Rb₃TeO₃F₃ (R3) by DFT-r2SCAN => ε_s 7
RbNa₂O(OH) (I4mm) by DFT-r2SCAN => ε_s 10
Ac3CuGeO7 (P63) by DFT-r2SCAN => ε_s 18
RbTlI2Br2 (I4mm) by DFT-r2SCAN => ε_s 13
NaAlSiO₄ (P1) by r2SCAN+rVV10 => ε_s 6; vs experiment: NaAlSiO4 (nepheline, P63): static permittivity = 6.2 (at 50 Hz)
AsTeI (P3m1) by r2SCAN+rVV10 => ε_s 47
KB5C (P4/nmm) by DFT-r2SCAN => ε_s 7
KScS₂ (R3̄m) by DFT-r2SCAN => ε_s 13
PbF₄ (lead tetrafluoride) (I4/mmm) by DFT-r2SCAN => ε_s 9
BaMg₂F₆ (P4/mmm) by DFT-r2SCAN => ε_s 6
Ba₂CaF₆ (P3̄m1) by DFT-r2SCAN => ε_s 13
Lu4(BO3)2(CO3)3 (C2/c) by DFT-r2SCAN => ε_s 10
ordered TaO₂I₀.₅Cl₀.₅ (Amm2) by DFT-r2SCAN => ε_s 71
RbBi2F7 (Pmmn) by DFT-r2SCAN => ε_s 18
K₂PtP₂ (Cmcm) by r2SCAN+rVV10 => ε_s 12
Rb5Na7Lu4F24 (P21) by DFT-r2SCAN => ε_s 9
Bi₂O₂(C₄O₄) (C2/m) by r2SCAN+rVV10 => ε_s 15
ScClF₂ (P4/mmm) by DFT-r2SCAN => ε_s 11
CsNb₃O₆(SeO₃)(TeO₃) (P6₃) by DFT-r2SCAN => ε_s 22
TlC₂O₂ (C2/m) by DFT-r2SCAN => ε_s 10
MoO2F2 (R3) by DFT-r2SCAN => ε_s 5
SnS (tin monosulfide) (P6₃mc) by r2SCAN+rVV10 => ε_s 20; vs experiment: SnS (orthorhombic, distorted NaCl, Pnma): static permittivity = 32
Na₂(NO₂)(NO₃) (P1) by DFT-r2SCAN => ε_s 7
CaZn₂As₂ (P3̄m1) by DFT-HSE06 => ε_s 18